antiperovskite Mn4N
functional: DFT (r2SCAN)
net magnetic moment: 1.16 μB per atom
experimental value: saturation moment per atom = 0.194 μB